{"compound": "orthorhombic Hf5 O2 Zn2 Zr1", "space_group": "Amm2", "system": "at a pressure of 16 GPa", "method": "OFR2", "calculated band gap [eV]": 0.0}